DFT results

single Co adatom on the Cu(111) surface whose outermost layer is one-quarter Mn by transition-state theory on r2SCAN+rVV10 with PBEsol's prefactor (remark: not checked against measurements; the added element's arrangement is assumed; the prefactor is assumed, and may be tenfold off) → single-path rate of place exchange between adatom and surface atom at 25 °C 0.00024 s⁻¹, single-path rate of place exchange between adatom and surface atom at 100 °C 0.42 s⁻¹, single-path rate of place exchange between adatom and surface atom at 250 °C 2100 s⁻¹, single-path rate of place exchange between adatom and surface atom at 400 °C 230000 s⁻¹
a single W adatom on Al(111) under 3% of biaxial tension by transition-state theory on PBEsol (remark: not checked against measurements; functionals disagree on its spin; the prefactor is assumed, and may be tenfold off) → single-path rate of place exchange between adatom and surface atom at 25 °C 9.4e+08 s⁻¹, single-path rate of place exchange between adatom and surface atom at 100 °C 6.9e+09 s⁻¹, single-path rate of place exchange between adatom and surface atom at 250 °C 7.2e+10 s⁻¹, single-path rate of place exchange between adatom and surface atom at 400 °C 2.9e+11 s⁻¹